Computed values

Crystal  System  Method  Remark  Result
methylated amorphous SiO2 with 2.8 Si-CH3/nm² and 1.4 OH/nm² (model of SiOCH)  reaction O-H* + SiH3Cl → O-SiH3* + HCl, 1.45 nm² surface unit cell  r²SCAN+rVV10  this method missed its lab check on barriers; one patch of a glass that a learned potential made; the slab may have a lower form  reaction barrier from the adsorbed state 1.01 eV; transition-state energy relative to the separated reactants 0.58 eV
Si(001)-2×1, clean, simulated with four surface dimers per cell  reaction SiHCl3(g) → SiHCl2* + Cl* (dissociative adsorption; the two halves go to the two atoms of one dimer) at whichever two nearby dimer atoms give the lowest path (bare Si and bare Si), surface cell area 1.18 nm²  RPBE//r²SCAN+rVV10  r2SCAN+rVV10 missed its lab check on barriers  energy barrier measured from the adsorbed state 0.23 eV; transition-state energy relative to the separated reactants 0.38 eV; ΔE‡_rev 1.90 eV; effective energy barrier (largest climb from any state to any later state on the path) 0.38 eV